DFT-r2SCAN predicts that Pt3Ge2 [Pnma, #62] has a highest phonon frequency ω_max of 246 1/cm, a mean phonon frequency of 127 1/cm, a ΘD from the first moment of the phonon DOS of 245 K, a largest gap in the vibrational density of states (VDOS) of 0 1/cm, a zero-point energy of 23.7 meV atom⁻¹ and a cv at 298 K of 0.164 J/g·K.